HSE06 on r²SCAN geometries run on amorphous InGaZnO4 quenched at 3 K/ps, In atom (bonded to 7 O at 2.14 to 2.43 Å), defect-free, melt-quenched sample 2 (remark: such values missed their lab check, which had only other elements; a learned potential made the glass; the sign means little, as η is near 1) finished: ¹¹⁵In NQCC (C_Q) = -154 MHz